Calculated properties

YH3 in P63cm / r2SCAN meta-GGA / nearest neighbours (H–H) 2.13 Å / nearest neighbours (Y–H) 2.13 Å
Zn2Ga5 in R-3m / r2SCAN meta-GGA / colour CIELAB (L*) 94 / colour CIELAB (a*) 0.00 / colour CIELAB (b*) 2 / colour CIELAB (C*) 2
Cs3Pu2ZrSe6 in C2/m / r2SCAN+rVV10 / magnetisation 0.33 T / spin polarisation at Fermi level 100 %
La3Mg3PtAu2 in P-62m / r2SCAN meta-GGA / plasma frequency 3.62 eV / rms Fermi velocity 3.87 ×10⁵ m/s / resistivity times mean free path 15.3 ×10⁻¹⁶ Ω m² / lowest plasma frequency 3.33 eV / highest plasma frequency 4.14 eV / resistivity times mean free path along best axis 12.3 ×10⁻¹⁶ Ω m²